compound & symmetry & case & theory & remark & work function φ [eV] \\
\hline
3R-silver indium oxide (10-10) surface & - & 4.7 Å thick film & DFT-PBEsol & - & 5.48 \\
millerite (nickel monosulfide) & R3m & (11-20) surface plane, 9.4 Å thick film & DFT-r2SCAN & - & 5.51 \\
Sb$_{2}$Sc$_{2}$Se$_{3}$Te$_{3}$ & - & Pb replacing Sb (Pb$_{Sb}$) (3-fold site) in a sheet, x_Pb = 25% & DFT-HSE06 & doubtful & 5.38 \\
Ir$_{5}$MgMo$_{4}$ (101) surface & P4/mmm & 11.0 Å thick film & DFT-r2SCAN & - & 4.28 \\
CGe$_{2}$Mo$_{2}$Y$_{2}$ & - & thin film exposing the (100) face, ~9 Å thick, indexed on the ordered crystal's axes & DFT (LDA) & - & 3.78 \\
AuCu$_{3}$ (100) surface & I4/mmm & 7.4 Å thick film & r2SCAN+SOC & - & 4.63 \\
GaPt$_{8}$ (110) surface & I4/mmm & 11.7 Å thick film & DFT-r2SCAN & - & 5.52 \\
CoNb (001) surface & Pnma & 10.0 Å thick film & HISS & - & 3.94 \\
CuMgP (10-10) surface & P-62m & 16.3 Å thick film & DFT-r2SCAN & doubtful & 2.94 \\
AlPd & - & thin film exposing the (110) face, thickness ≈ 10 Å & DFT-HSE06 & - & 4.58 \\
LaPd2GeSb & P4/nmm & (110) surface, 8.9 Å film & HSE12 & - & 4.20 \\
Pd$_{2}$Ti & - & thin film exposing the (001) face, thickness ≈ 9 Å & DFT-r2SCAN & - & 4.64 \\
CrIr2Zn & P4/mmm & (110) surface, 7.7 Å film & DFT-PBEsol & - & 5.07 \\
Al$_{3}$CuIr$_{2}$Ru$_{2}$ (11-20) surface & R-3m & 4.2 Å thick film & DFT-PBEsol & - & 4.89 \\
Pt5Ag & P4/mmm & (110) surface, 9.8 Å film & DFT (LDA) & - & 5.81 \\
AuIr$_{2}$Zn$_{3}$ (101) surface & P4/mmm & 11.6 Å thick film & DFT-r2SCAN & - & 4.37 \\